Relaxed structures from a DFT study of Bi on Al's site in GaAlSb2 (P-4m2)

They can include metastable forms and reference structures, such as a clean host or a free molecule. Learned potentials proposed many of the starting structures, and made any amorphous part.

A periodic cell (Al11BiGa12Sb24, charge +2), relaxed in r2SCAN+rVV10:
48
Lattice="-4.3383 -8.6766 -6.1288 4.3383 -8.6766 6.1288 -8.6766 4.3383 6.1288" pbc="T T T"
Al -6.565 -6.514 -3.02
Sb -2.193 -13.015 -1.533
Sb -6.526 -8.689 -1.527
Sb -6.505 -4.327 -1.541
Sb -2.178 -8.851 -1.358
Sb -2.167 -4.176 -1.377
Ga -8.688 -4.409 -0.038
Ga -4.423 -8.664 0.056
Ga -4.409 -4.349 0.052
Sb -0.199 -15.185 1.356
Sb -8.463 -2.16 1.361
Sb -4.336 -10.857 1.525
Sb -0.018 -10.848 1.532
Sb -8.668 -6.521 1.529
Sb -4.34 -6.504 1.55
Sb -4.323 -2.154 1.517
Sb -0.02 -2.168 1.52
Sb 0.003 -6.511 1.56
Al -6.514 -10.844 3.047
Al -10.851 -6.545 3.029
Bi -10.841 -2.18 3.042
Al -2.183 -10.832 3.07
Al -6.511 -6.506 3.074
Al -2.171 -6.497 3.083
Al -6.45 -2.172 3.12
Al -2.174 -2.183 3.079
Sb -6.505 -13.008 4.577
Sb -6.505 -8.685 4.579
Sb -2.147 -8.672 4.596
Sb 2.143 -8.675 4.594
Sb -6.49 -4.352 4.61
Sb -2.173 -4.338 4.609
Sb -6.493 0.014 4.6
Ga -0.004 -8.663 6.14
Ga -8.673 -8.606 6.067
Ga -4.343 -8.597 6.078
Ga -4.328 -4.33 6.138
Ga -0.013 -4.328 6.124
Ga -4.343 -0.007 6.139
Ga -8.6 -4.318 6.176
Ga -8.599 -0.027 6.178
Sb -0.008 -6.492 7.637
Sb -4.34 -2.17 7.647
Sb -4.323 -6.495 7.653
Al -6.501 -6.468 9.152
Al -2.164 -6.507 9.192
Al -6.488 -2.168 9.199
Ga -4.337 -4.405 12.193

A periodic cell (Al11BiGa12Sb24), relaxed in r2SCAN+rVV10:
48
Lattice="-4.3383 -8.6766 -6.1288 4.3383 -8.6766 6.1288 -8.6766 4.3383 6.1288" pbc="T T T"
Al -6.528 -6.527 -3.091
Sb -2.202 -13.023 -1.563
Sb -6.477 -4.359 -1.573
Sb -6.512 -8.669 -1.52
Sb -2.187 -8.923 -1.327
Sb -2.173 -4.084 -1.315
Ga -8.645 -4.393 -0.064
Ga -4.4 -8.707 0.073
Ga 0.031 -8.712 0.066
Ga -4.396 -4.299 0.064
Ga 0.043 -4.273 0.083
Sb -0.187 -15.203 1.328
Sb -8.407 -2.166 1.301
Sb -8.661 -6.51 1.524
Sb -4.331 -6.499 1.529
Sb 0.036 -6.493 1.504
Sb -4.372 -10.879 1.565
Sb -0.009 -10.893 1.553
Sb -4.327 -2.139 1.575
Sb 0.023 -2.109 1.578
Al -2.132 -6.474 3.031
Al -6.535 -10.867 3.089
Al -2.185 -10.835 3.075
Al 2.15 -10.841 3.058
Al -10.824 -6.521 3.063
Al -6.497 -6.506 3.068
Bi -10.804 -2.165 3.08
Al -2.149 -2.165 3.094
Al -6.48 -2.147 3.111
Sb -6.517 -13.044 4.597
Sb -6.522 -8.677 4.589
Sb 2.139 -8.681 4.56
Sb -2.143 -8.634 4.556
Sb -6.522 -4.344 4.61
Sb -2.175 -4.339 4.607
Sb -6.527 0.034 4.62
Ga -4.315 -8.623 6.05
Ga -0.002 -8.685 6.127
Ga -8.716 -8.646 6.07
Ga -4.347 -4.343 6.13
Ga -0.006 -4.338 6.128
Ga -4.345 0.004 6.129
Sb -4.362 -6.516 7.644
Sb -0.029 -6.514 7.635
Sb -4.337 -2.17 7.639
Al -2.19 -6.51 9.172
Al -6.492 -2.171 9.195
Ga -4.373 -4.393 12.184

A periodic cell (Al11BiGa12Sb24, charge +1, atomic moments summing to 0.4 μB), relaxed in r2SCAN+rVV10:
48
Lattice="-4.3383 -8.6766 -6.1288 4.3383 -8.6766 6.1288 -8.6766 4.3383 6.1288" pbc="T T T"
Al -6.547 -6.518 -3.065
Sb -6.489 -4.339 -1.563
Sb -2.191 -13.001 -1.547
Sb -6.519 -8.674 -1.526
Sb -2.173 -8.859 -1.355
Sb -2.167 -4.097 -1.33
Ga -8.665 -4.402 -0.056
Ga -4.406 -8.679 0.057
Ga -4.407 -4.316 0.061
Sb -0.19 -15.193 1.341
Sb -8.446 -2.169 1.339
Sb -4.351 -10.862 1.539
Sb -0.009 -10.865 1.539
Sb -8.662 -6.515 1.521
Sb -4.333 -6.498 1.535
Sb 0.021 -6.498 1.536
Sb -4.331 -2.139 1.549
Sb 0.006 -2.132 1.551
Al -10.831 -6.515 3.046
Al -6.522 -10.851 3.062
Al -2.181 -10.828 3.067
Al -6.503 -6.503 3.067
Al -2.152 -6.482 3.058
Al -6.471 -2.156 3.118
Al -2.163 -2.167 3.083
Bi -10.822 -2.129 3.068
Sb -6.509 -13.022 4.582
Sb -6.511 -8.678 4.581
Sb -2.147 -8.651 4.576
Sb 2.142 -8.659 4.577
Sb -6.502 -4.346 4.607
Sb -2.173 -4.332 4.604
Sb -6.511 0.028 4.609
Ga -0.004 -8.669 6.131
Ga -8.689 -8.624 6.069
Ga -4.329 -8.618 6.067
Ga -4.336 -4.339 6.132
Ga -0.007 -4.327 6.122
Ga -4.344 -0.002 6.131
Ga -8.618 -4.34 6.184
Ga -8.611 0.025 6.203
Sb -4.343 -6.509 7.644
Sb -0.021 -6.498 7.632
Sb -4.337 -2.17 7.639
Al -6.512 -6.466 9.168
Al -2.178 -6.505 9.179
Al -6.485 -2.15 9.196
Ga -4.352 -4.397 12.185

A periodic cell (Al11BiGa12Sb24, charge -2), relaxed in r2SCAN+rVV10:
48
Lattice="-4.3383 -8.6766 -6.1288 4.3383 -8.6766 6.1288 -8.6766 4.3383 6.1288" pbc="T T T"
Al -6.382 -6.589 -3.216
Al -2.186 -10.828 -3
Sb -6.516 -4.478 -1.622
Sb -2.196 -13.025 -1.52
Sb -6.514 -8.651 -1.511
Sb -2.159 -8.761 -1.388
Sb -2.207 -4.219 -1.348
Ga -8.775 -4.434 -0.186
Ga 0.021 -4.207 0.045
Ga -0.087 -13.123 0.09
Ga 0.008 -8.786 0.092
Ga -4.372 -8.656 0.053
Ga -8.657 -8.621 0.064
Ga -4.455 -4.269 0.081
Sb -7.85 -2.184 0.731
Sb 0.049 -6.478 1.425
Sb 0.226 -15.247 1.59
Sb -0.034 -10.933 1.607
Sb -4.359 -10.847 1.555
Sb -4.348 -6.478 1.556
Sb -8.713 -6.434 1.555
Sb -0.01 -2.104 1.615
Sb -4.453 -2.14 1.701
Al -2.088 -6.433 2.987
Al -6.544 -10.853 3.079
Al -2.208 -10.861 3.145
Al 2.133 -10.867 3.125
Al -6.535 -6.479 3.073
Al 2.141 -6.516 3.069
Al -2.195 -2.157 3.112
Bi -9.695 -2.133 3.214
Al -6.807 -2.145 3.268
Sb -6.652 -13.069 4.53
Sb -2.172 -8.575 4.518
Sb -6.65 -8.658 4.568
Sb 2.089 -8.683 4.615
Sb -2.182 -4.336 4.623
Sb -6.51 -4.381 4.678
Sb -6.472 0.083 4.676
Ga -4.431 -8.61 5.972
Ga -0.017 -4.344 6.146
Ga -0.079 -8.721 6.171
Ga 4.242 -8.634 6.163
Ga -4.345 -4.392 6.182
Sb 0.014 -6.524 7.644
Sb -4.352 -2.176 7.643
Sb -4.387 -6.585 7.677
Al -2.176 -6.543 9.149

A periodic cell (Al11BiGa12Sb24, charge -2, atomic moments summing to 1 μB), relaxed in r2SCAN+rVV10:
48
Lattice="-4.3383 -8.6766 -6.1288 4.3383 -8.6766 6.1288 -8.6766 4.3383 6.1288" pbc="T T T"
Al -2.196 -10.768 -3.078
Al -6.448 -6.46 -3.139
Sb -2.18 -13.065 -1.635
Sb -6.55 -8.616 -1.568
Sb -2.132 -4.535 -1.612
Sb -6.477 -4.303 -1.583
Sb -2.267 -9.677 -0.65
Ga -4.275 -4.285 -0.087
Ga -4.317 -12.976 -0.029
Ga -0.054 -12.945 -0.007
Ga -8.7 -8.567 -0.012
Ga -8.625 -4.193 -0.043
Ga -0.05 -17.256 0.077
Ga -4.533 -8.671 0.14
Ga 0.039 -8.616 0.054
Sb -8.655 -1.99 1.395
Sb 0.107 -15.084 1.544
Sb -8.706 -6.37 1.491
Sb -4.372 -6.418 1.505
Sb 0.017 -6.407 1.474
Sb -4.335 -2.135 1.477
Sb -0.025 -2.116 1.524
Sb 0.124 -10.818 1.593
Sb -4.478 -10.896 1.655
Al -2.152 -10.814 2.998
Al -6.545 -6.436 3.041
Al -2.156 -6.429 2.989
Al -6.534 -2.091 2.971
Al -2.187 -2.133 3.057
Al -6.63 -10.86 3.17
Bi -10.635 -3.23 3.331
Sb -2.124 -8.603 4.486
Sb -6.551 -4.246 4.548
Sb 2.208 -8.742 4.574
Sb -6.547 -8.597 4.568
Sb -2.182 -4.3 4.587
Sb -6.513 0.058 4.557
Sb -6.551 -13.019 4.671
Ga -4.29 -8.543 5.989
Ga 0.018 -8.647 6.072
Ga -4.377 -4.266 6.091
Ga -8.702 0.087 6.076
Sb 0.032 -6.478 7.607
Sb -4.318 -6.439 7.605
Sb -4.36 -2.102 7.615
Al -2.145 -6.444 9.156
Al -6.517 -2.252 9.172
Al -6.411 -6.641 9.268

A periodic cell (Al11BiGa12Sb24, charge -1, atomic moments summing to 0.5 μB), relaxed in r2SCAN+rVV10 with forces of up to 0.11 eV/Å left:
48
Lattice="-4.3383 -8.6766 -6.1288 4.3383 -8.6766 6.1288 -8.6766 4.3383 6.1288" pbc="T T T"
Ga -4.363 -8.655 -6.094
Al -6.369 -6.578 -3.158
Al -2.178 -10.869 -2.987
Sb -6.509 -4.451 -1.601
Sb -2.179 -13.043 -1.484
Sb -6.535 -8.662 -1.503
Sb -2.226 -4.184 -1.351
Sb -2.211 -8.82 -1.35
Ga -8.741 -4.468 -0.144
Ga -4.352 -13.023 0.036
Ga -0.032 -13.072 0.084
Ga -0.015 -8.755 0.095
Ga -4.417 -8.67 0.085
Ga -4.451 -4.286 0.078
Ga -0.005 -4.242 0.051
Sb -7.948 -2.171 0.805
Sb -8.73 -6.501 1.537
Sb 0.04 -6.478 1.465
Sb 0.214 -15.227 1.574
Sb -4.358 -10.854 1.574
Sb -0.019 -10.901 1.615
Sb -4.351 -6.479 1.56
Sb -4.357 -2.144 1.648
Sb 0.019 -2.124 1.6
Al -2.106 -6.436 3.009
Al -6.545 -10.859 3.076
Al -2.201 -10.849 3.148
Al 2.153 -10.826 3.127
Al -6.547 -6.495 3.057
Al 2.158 -6.511 3.082
Al -6.655 -2.162 3.123
Al -2.15 -2.161 3.116
Bi -9.952 -2.159 3.181
Sb -6.599 -13.065 4.545
Sb -2.155 -8.578 4.54
Sb -6.607 -8.665 4.571
Sb 2.141 -8.662 4.64
Sb -6.571 -4.357 4.627
Sb -2.18 -4.334 4.63
Sb -6.555 0.039 4.608
Ga -4.4 -8.558 5.994
Ga -4.38 -4.353 6.132
Ga -4.387 0.011 6.136
Ga -0.04 -8.698 6.163
Sb -4.36 -2.175 7.636
Sb -4.386 -6.519 7.66
Sb 0.042 -6.524 7.661
Al -2.169 -6.53 9.138

A periodic cell (Al23BiGa24Sb48, charge +2), relaxed in r2SCAN+rVV10:
96
Lattice="8.6766 0 -12.2576 4.3383 13.0149 -6.1288 8.6766 4.3383 12.2576" pbc="T T T"
Sb 10.846 8.672 -13.787
Sb 10.827 13 -13.784
Sb 15.182 12.818 -13.629
Ga 13.007 8.68 -12.27
Ga 12.934 13.011 -12.206
Sb 8.478 2.17 -10.894
Sb 8.663 6.524 -10.736
Sb 13.034 6.519 -10.733
Sb 8.676 10.842 -10.739
Sb 13.021 10.824 -10.719
Sb 17.35 15.182 -10.713
Bi 10.842 2.175 -9.194
Al 10.847 6.57 -9.241
Al 10.839 10.843 -9.201
Al 15.19 10.849 -9.183
Al 15.185 15.183 -9.17
Sb 6.491 4.353 -7.654
Sb 6.505 8.678 -7.656
Sb 15.192 8.679 -7.652
Sb 6.506 13.013 -7.681
Sb 10.868 13.011 -7.664
Sb 10.852 8.688 -7.639
Sb 15.189 13.013 -7.646
Sb 10.846 4.538 -7.494
Ga 8.674 12.94 -6.185
Ga 8.596 4.335 -6.075
Ga 13.095 4.34 -6.075
Ga 8.67 8.669 -6.142
Ga 13.031 8.68 -6.134
Ga 13.024 13.009 -6.126
Ga 17.358 13.01 -6.129
Sb 4.339 2.167 -4.611
Sb 8.678 2.165 -4.58
Sb 4.34 6.507 -4.609
Sb 8.679 6.524 -4.59
Sb 13.019 6.529 -4.59
Sb 4.323 10.828 -4.607
Sb 8.696 10.831 -4.605
Sb 13.019 10.843 -4.611
Sb 17.351 10.845 -4.613
Sb 13.036 15.183 -4.616
Sb 17.348 15.176 -4.609
Al 6.492 2.169 -3.063
Al 6.499 6.513 -3.067
Al 10.851 6.503 -3.053
Al 15.201 6.51 -3.067
Al 6.508 10.783 -3.114
Al 10.863 10.831 -3.064
Al 15.187 10.858 -3.075
Al 15.193 15.184 -3.055
Al 19.508 15.173 -3.068
Al 10.913 15.183 -3.02
Sb 2.169 4.34 -1.552
Sb 6.532 4.341 -1.533
Sb 10.848 4.339 -1.516
Sb 15.161 4.336 -1.54
Sb 6.513 8.666 -1.508
Sb 10.852 8.672 -1.52
Sb 15.162 8.684 -1.542
Sb 10.862 12.998 -1.526
Sb 15.187 13.014 -1.524
Ga 4.338 4.414 -0.058
Ga 17.351 8.757 -0.06
Ga 8.685 4.343 0.008
Ga 13.012 4.327 0.008
Ga 8.689 8.671 0
Ga 13.015 8.681 0.006
Ga 13.029 13.014 0.004
Ga 17.357 13.025 -0.014
Ga 17.34 17.349 0.007
Ga 8.752 13.009 0.052
Sb 4.537 2.17 1.368
Sb 8.684 6.508 1.524
Sb 12.998 6.505 1.511
Sb 8.683 10.823 1.539
Sb 13.01 10.848 1.521
Sb 13.013 15.179 1.518
Al 15.183 15.171 3.049
Al 6.523 6.521 3.064
Al 10.843 6.507 3.075
Al 15.121 6.508 3.107
Al 10.856 10.842 3.075
Al 15.171 10.855 3.06
Al 10.857 15.17 3.066
Sb 10.846 4.338 4.606
Sb 6.525 4.354 4.601
Sb 10.847 8.674 4.608
Sb 10.846 13.011 4.607
Ga 8.689 4.334 6.135
Ga 8.683 8.679 6.127
Ga 13.003 8.676 6.137
Ga 13.015 13.002 6.118
Ga 13.011 17.275 6.071
Sb 8.678 6.508 7.641
Al 10.844 6.507 9.172
Al 10.843 10.856 9.175

A periodic cell (Al23BiGa24Sb48), relaxed in r2SCAN+rVV10:
96
Lattice="8.6766 0 -12.2576 4.3383 13.0149 -6.1288 8.6766 4.3383 12.2576" pbc="T T T"
Al 10.866 10.842 -15.321
Sb 10.851 8.674 -13.781
Sb 10.856 13.013 -13.782
Sb 15.186 12.761 -13.598
Ga 8.682 8.675 -12.259
Ga 13.016 8.675 -12.254
Ga 8.683 13.014 -12.262
Ga 12.978 12.985 -12.2
Sb 8.425 2.169 -10.925
Sb 8.681 6.51 -10.732
Sb 13.009 6.505 -10.734
Sb 8.675 10.846 -10.742
Sb 13.005 10.815 -10.703
Sb 17.339 15.177 -10.74
Bi 10.852 2.174 -9.196
Al 6.511 6.511 -9.194
Al 10.846 6.571 -9.196
Al 10.84 10.845 -9.196
Al 15.187 10.848 -9.18
Sb 6.513 4.341 -7.653
Sb 6.514 8.679 -7.653
Sb 6.515 13.013 -7.661
Sb 10.872 13.011 -7.688
Sb 10.847 8.714 -7.642
Sb 15.182 8.679 -7.641
Sb 15.19 13.021 -7.648
Sb 10.852 4.591 -7.466
Ga 8.71 12.975 -6.18
Ga 4.349 4.332 -6.121
Ga 8.639 4.372 -6.075
Ga 13.061 4.371 -6.067
Ga 4.346 8.676 -6.132
Ga 8.681 8.681 -6.129
Ga 13.015 8.678 -6.118
Ga 13.016 13.031 -6.135
Ga 17.362 13.016 -6.13
Sb 4.348 2.164 -4.606
Sb 8.679 2.173 -4.603
Sb 4.34 6.507 -4.61
Sb 8.665 6.542 -4.575
Sb 13.046 6.535 -4.557
Sb 4.349 10.846 -4.612
Sb 17.348 10.85 -4.608
Sb 8.681 10.85 -4.604
Sb 13 10.863 -4.621
Sb 13.072 15.188 -4.595
Sb 17.384 15.184 -4.608
Al 2.178 2.169 -3.07
Al 6.511 2.174 -3.068
Al 10.843 2.176 -3.056
Al 6.504 6.519 -3.064
Al 10.849 6.515 -3.054
Al 6.512 10.786 -3.072
Al 10.846 10.848 -3.061
Al 15.164 10.877 -3.091
Al 10.914 15.19 -3.053
Al 15.23 15.19 -3.058
Al 15.21 6.531 -3.034
Sb 15.162 4.317 -1.56
Sb 6.54 4.354 -1.558
Sb 2.174 4.342 -1.533
Sb 10.847 4.345 -1.516
Sb 6.507 8.65 -1.508
Sb 10.843 8.684 -1.513
Sb 15.164 8.725 -1.545
Sb 10.843 13.015 -1.52
Sb 15.189 13.021 -1.521
Ga 4.373 4.383 -0.057
Ga 8.679 4.338 0.008
Ga 13.021 4.339 0.002
Ga 8.677 8.679 0.014
Ga 13.014 8.678 0.009
Ga 17.333 8.725 -0.049
Ga 13.017 13.014 -0.002
Ga 8.716 12.976 0.056
Sb 4.601 2.173 1.338
Sb 8.655 6.507 1.527
Sb 12.965 6.506 1.528
Sb 13.019 10.848 1.527
Sb 13.013 15.18 1.519
Sb 8.707 10.82 1.575
Al 10.831 15.165 3.041
Al 6.495 6.514 3.07
Al 10.81 6.507 3.073
Al 15.123 6.508 3.068
Al 10.873 10.828 3.099
Al 15.185 15.182 3.057
Sb 6.508 4.346 4.612
Sb 10.848 4.341 4.612
Sb 10.854 8.664 4.628
Sb 10.853 13.016 4.607
Ga 8.679 4.338 6.134
Ga 8.677 8.675 6.138
Ga 12.992 17.309 6.069
Sb 8.682 6.507 7.658
Al 10.846 10.849 9.184

A periodic cell (Al23BiGa24Sb48, charge +1, atomic moments summing to 0.4 μB), relaxed in r2SCAN+rVV10 with forces of up to 0.12 eV/Å left:
96
Lattice="8.6766 0 -12.2576 4.3383 13.0149 -6.1288 8.6766 4.3383 12.2576" pbc="T T T"
Al 10.852 10.839 -15.324
Sb 10.851 8.673 -13.786
Sb 10.838 13.007 -13.785
Sb 15.181 12.802 -13.618
Ga 13.013 8.68 -12.263
Ga 12.953 13.004 -12.206
Sb 8.456 2.164 -10.91
Sb 8.674 6.52 -10.735
Sb 13.018 6.515 -10.735
Sb 8.679 10.843 -10.74
Sb 13.012 10.825 -10.715
Sb 17.346 15.183 -10.723
Bi 10.855 2.195 -9.19
Al 10.845 6.574 -9.216
Al 10.843 10.848 -9.198
Al 15.187 10.849 -9.182
Sb 6.502 4.347 -7.658
Sb 6.511 8.683 -7.655
Sb 6.512 13.012 -7.674
Sb 10.873 13.015 -7.677
Sb 10.852 8.706 -7.64
Sb 15.188 8.68 -7.645
Sb 15.193 13.017 -7.649
Sb 10.845 4.573 -7.474
Ga 8.694 12.959 -6.186
Ga 4.34 4.335 -6.124
Ga 8.613 4.36 -6.072
Ga 13.075 4.36 -6.067
Ga 8.678 8.678 -6.135
Ga 13.024 8.686 -6.124
Ga 13.023 13.025 -6.13
Ga 17.362 13.016 -6.129
Sb 4.344 2.167 -4.61
Sb 8.676 2.174 -4.592
Sb 4.341 6.509 -4.611
Sb 8.671 6.538 -4.579
Sb 13.03 6.538 -4.573
Sb 4.34 10.835 -4.609
Sb 8.688 10.844 -4.606
Sb 17.349 10.849 -4.61
Sb 13.01 10.861 -4.614
Sb 13.046 15.188 -4.6
Sb 17.369 15.183 -4.607
Al 6.501 2.177 -3.065
Al 6.5 6.522 -3.064
Al 10.848 6.516 -3.051
Al 15.204 6.525 -3.051
Al 6.512 10.793 -3.091
Al 10.854 10.845 -3.062
Al 15.177 10.869 -3.082
Al 15.211 15.191 -3.061
Al 10.844 2.174 -3.048
Al 10.907 15.19 -3.03
Sb 15.161 4.331 -1.552
Sb 2.172 4.342 -1.545
Sb 10.848 4.346 -1.519
Sb 6.536 4.353 -1.544
Sb 6.511 8.665 -1.509
Sb 10.844 8.685 -1.514
Sb 15.168 8.707 -1.541
Sb 10.855 13.009 -1.518
Sb 15.188 13.022 -1.529
Ga 4.354 4.399 -0.058
Ga 17.346 8.739 -0.051
Ga 8.684 4.342 0.009
Ga 13.016 4.335 0.005
Ga 8.68 8.679 0.011
Ga 13.015 8.681 0.005
Ga 13.028 13.012 0.002
Ga 17.358 13.02 -0.012
Ga 8.73 12.998 0.052
Sb 4.569 2.172 1.35
Sb 8.665 6.509 1.527
Sb 12.981 6.508 1.52
Sb 13.016 10.846 1.526
Sb 13.011 15.179 1.518
Sb 8.695 10.829 1.558
Al 15.184 15.177 3.049
Al 6.505 6.52 3.068
Al 10.825 6.509 3.071
Al 15.123 6.507 3.085
Al 10.866 10.837 3.087
Al 15.182 10.856 3.062
Al 10.845 15.171 3.055
Sb 10.848 4.341 4.606
Sb 6.517 4.354 4.613
Sb 10.852 8.67 4.617
Sb 10.848 13.015 4.606
Ga 8.687 4.337 6.136
Ga 13.011 4.336 6.13
Ga 8.682 8.678 6.133
Ga 13.019 13.009 6.12
Ga 13.003 17.288 6.067
Sb 8.678 6.509 7.65
Al 10.85 6.507 9.178
Al 10.845 10.853 9.177

A periodic cell (Al11BiGa12Sb24), relaxed in r2SCAN+rVV10:
48
Lattice="-4.3383 -8.6766 -6.1288 4.3383 -8.6766 6.1288 -8.6766 4.3383 6.1288" pbc="T T T"
Al -6.377 -6.532 -3.187
Sb -6.556 -8.654 -1.564
Sb -6.548 -4.396 -1.592
Sb -2.179 -13.046 -1.514
Sb -2.243 -8.922 -1.354
Sb -2.246 -4.117 -1.391
Ga -8.735 -4.41 -0.117
Ga -4.464 -4.35 0.032
Ga -0.046 -17.242 0.077
Ga -0.046 -13.145 0.085
Ga -0.004 -8.792 0.086
Ga -4.467 -8.689 0.056
Ga -0.015 -4.218 0.057
Sb -8.481 -2.154 1.236
Sb -4.38 -10.876 1.538
Sb -8.702 -6.503 1.488
Sb -4.366 -6.512 1.543
Sb -0.021 -6.501 1.466
Sb -4.268 -2.149 1.495
Sb -0.003 -10.937 1.575
Sb 0.024 -2.093 1.573
Sb 0.29 -15.2 1.682
Al -2.159 -6.492 3.037
Al 2.138 -6.501 3.039
Al -6.44 -2.149 2.994
Al -6.552 -10.854 3.062
Al -2.196 -10.855 3.074
Al -10.829 -6.572 3.058
Al -6.554 -6.512 3.053
Al -2.141 -2.175 3.087
Bi -9.578 -2.185 3.906
Sb -6.607 -13.031 4.578
Sb -6.6 -8.672 4.581
Sb -2.171 -8.658 4.559
Sb 2.167 -8.644 4.599
Sb -6.557 -4.333 4.57
Sb -2.192 -4.346 4.598
Sb -6.557 0.028 4.565
Ga -4.389 -8.588 6.013
Ga -0.013 -8.655 6.1
Ga -0.023 -4.355 6.12
Ga -4.381 -4.321 6.1
Ga -4.38 0.007 6.094
Sb -4.35 -6.494 7.614
Sb 0.032 -6.514 7.645
Sb -4.37 -2.158 7.618
Al -2.167 -6.493 9.15
Al -6.499 -6.446 9.172

A periodic cell (Al11BiGa12Sb24, charge +2), relaxed in HSE06:
48
Lattice="-4.3383 -8.6766 -6.1288 4.3383 -8.6766 6.1288 -8.6766 4.3383 6.1288" pbc="T T T"
Al -6.563 -6.517 -3.027
Sb -2.193 -13.018 -1.536
Sb -6.523 -8.687 -1.529
Sb -6.501 -4.332 -1.549
Sb -2.172 -8.839 -1.381
Sb -2.165 -4.184 -1.392
Ga -8.687 -4.408 -0.045
Ga -4.418 -8.664 0.054
Ga -4.407 -4.349 0.053
Sb -0.182 -15.188 1.369
Sb -8.488 -2.164 1.377
Sb -4.337 -10.855 1.532
Sb -0.011 -10.851 1.535
Sb -8.668 -6.516 1.53
Sb -4.324 -2.156 1.525
Sb -0.015 -2.168 1.532
Sb -4.34 -6.505 1.553
Sb 0.005 -6.508 1.56
Al -6.514 -10.843 3.049
Al -10.846 -6.55 3.029
Bi -10.846 -2.175 3.049
Al -2.179 -10.833 3.068
Al -6.512 -6.502 3.073
Al -2.169 -6.496 3.08
Al -6.452 -2.17 3.118
Al -2.172 -2.181 3.081
Sb -6.508 -13.01 4.572
Sb -6.508 -8.681 4.577
Sb -2.153 -8.671 4.59
Sb 2.145 -8.672 4.591
Sb -6.494 -4.347 4.605
Sb -2.173 -4.338 4.605
Sb -6.494 0.012 4.596
Ga -0.007 -8.667 6.138
Ga -8.676 -8.607 6.069
Ga -4.345 -8.599 6.08
Ga -4.33 -4.328 6.136
Ga -0.013 -4.33 6.13
Ga -4.343 -0.007 6.142
Ga -8.676 4.268 6.068
Ga -8.602 -4.321 6.182
Ga -8.599 -0.021 6.179
Sb -0.008 -6.499 7.641
Sb -4.327 -6.495 7.655
Sb -4.34 -2.169 7.652
Al -6.501 -6.464 9.154
Al -2.165 -6.508 9.189
Al -6.488 -2.167 9.198

A periodic cell (Al11BiGa12Sb24, charge +1, net moment 1 μB), relaxed in HSE06:
48
Lattice="-4.3383 -8.6766 -6.1288 4.3383 -8.6766 6.1288 -8.6766 4.3383 6.1288" pbc="T T T"
Al -6.545 -6.518 -3.063
Sb -2.194 -13.003 -1.554
Sb -6.487 -4.338 -1.569
Sb -6.523 -8.676 -1.533
Sb -2.171 -8.858 -1.361
Sb -2.17 -4.099 -1.337
Ga -8.667 -4.399 -0.058
Ga -4.407 -8.677 0.054
Ga -4.408 -4.318 0.065
Sb -0.191 -15.19 1.345
Sb -8.443 -2.171 1.347
Sb -4.352 -10.859 1.542
Sb -0.006 -10.867 1.548
Sb -8.663 -6.513 1.524
Sb -4.331 -6.5 1.543
Sb 0.021 -6.495 1.54
Sb -4.332 -2.136 1.552
Sb 0.009 -2.135 1.56
Al -10.829 -6.515 3.047
Al -6.519 -10.851 3.063
Al -2.181 -10.829 3.065
Al -6.503 -6.504 3.064
Al -2.15 -6.482 3.059
Al -6.468 -2.156 3.119
Al -2.163 -2.168 3.08
Bi -10.822 -2.129 3.066
Sb -6.513 -13.024 4.575
Sb -6.51 -8.677 4.576
Sb -2.151 -8.653 4.569
Sb 2.144 -8.658 4.571
Sb -6.505 -4.348 4.6
Sb -2.171 -4.331 4.599
Sb -6.509 0.029 4.603
Ga -0.005 -8.667 6.129
Ga -8.691 -8.621 6.067
Ga -4.329 -8.62 6.071
Ga -4.338 -4.337 6.129
Ga -0.008 -4.33 6.126
Ga -4.345 -0.005 6.135
Ga -8.619 -4.342 6.188
Ga -8.613 0.027 6.201
Sb -4.344 -6.506 7.648
Sb -0.018 -6.5 7.641
Sb -4.334 -2.172 7.648
Al -6.51 -6.466 9.169
Al -2.179 -6.506 9.176
Al -6.486 -2.151 9.193
Ga -4.352 -4.399 12.19

A periodic cell (Al11BiGa12Sb24), relaxed in HSE06:
48
Lattice="-4.3383 -8.6766 -6.1288 4.3383 -8.6766 6.1288 -8.6766 4.3383 6.1288" pbc="T T T"
Al -6.525 -6.527 -3.09
Sb -2.205 -13.025 -1.57
Sb -6.476 -4.358 -1.578
Sb -6.516 -8.671 -1.527
Sb -2.185 -8.922 -1.333
Sb -2.176 -4.086 -1.322
Ga -8.646 -4.391 -0.066
Ga -4.402 -8.705 0.071
Ga 0.031 -8.714 0.07
Ga -4.396 -4.301 0.068
Ga 0.041 -4.271 0.081
Sb -0.188 -15.2 1.332
Sb -8.405 -2.168 1.309
Sb -8.662 -6.507 1.528
Sb -4.328 -6.501 1.537
Sb 0.035 -6.49 1.508
Sb -4.373 -10.876 1.568
Sb -0.007 -10.896 1.561
Sb -4.327 -2.136 1.578
Sb 0.026 -2.111 1.586
Al -2.129 -6.473 3.032
Al -6.533 -10.867 3.09
Al -2.185 -10.835 3.072
Al 2.152 -10.84 3.059
Al -10.821 -6.521 3.064
Al -6.497 -6.506 3.065
Bi -10.804 -2.165 3.078
Al -2.149 -2.166 3.091
Al -6.478 -2.146 3.112
Sb -2.146 -8.636 4.55
Sb -6.52 -13.046 4.59
Sb -6.521 -8.676 4.583
Sb 2.14 -8.68 4.554
Sb -6.525 -4.346 4.603
Sb -2.174 -4.338 4.601
Sb -6.526 0.035 4.614
Ga -0.004 -8.682 6.125
Ga -8.718 -8.643 6.068
Ga -4.316 -8.625 6.054
Ga -4.349 -4.341 6.128
Ga -0.006 -4.34 6.132
Ga -4.346 0.002 6.133
Sb -4.362 -6.513 7.648
Sb -0.026 -6.516 7.643
Sb -4.334 -2.172 7.647
Al -2.191 -6.51 9.169
Al -6.492 -2.172 9.193
Ga -4.374 -4.395 12.188
